First-principles data

formula & space group & case & theory & remark & result \\
\hline
AlRu₂Y₂ & #71 & - & r2SCAN meta-GGA & - & bulk modulus 113 GPa \\
Al₂Ni₂O₅ & #51 & - & r²SCAN+U & - & formation energy -2.41 eV per atom \\
Ag₂SeO₂ & #198 & ISPIN = 1 & HSE06 hybrid DFT & - & calculated least direct gap 1.54 eV; density 6.04 g/cm³ \\
Ca₄C₃ & #10 & - & r2SCAN meta-GGA & - & net magnetic moment 0.05 μB per atom \\
Ti3MoAl2 & Cmmm & - & r2SCAN meta-GGA & - & bulk modulus 142 GPa \\
AlSiO₂N(112̄) slab & #9 & - & r2SCAN meta-GGA & - & surface energy 1.42 J/m² \\
Cd2SnSiP4 & I-4 & - & HSE06 hybrid DFT & - & calculated least direct gap 1.96 eV; calculated band gap with spin-orbit coupling 1.95 eV \\
TiGeNOF₉ & #19 & - & r2SCAN meta-GGA & - & formation energy -2.52 eV per atom \\
CoCeB₄ & #123 & - & r2SCAN meta-GGA & - & density 6.59 g/cm³; energy above competing phases -21 meV/atom; cohesive energy 6.17 eV/atom; states at Fermi level 0.57 per eV per atom \\
ordered RhCd₀.₅Zn₀.₅ & #225 & - & r2SCAN meta-GGA & - & net magnetic moment 0.00 μB per atom \\
Cs2PbFeI5F & Cm & - & r²SCAN+U & - & net magnetic moment 0.00 μB per atom \\
Gd2RuO5 & C2/m & - & r2SCAN meta-GGA & the magnetic order is undecided & net magnetic moment 0.31 μB per atom \\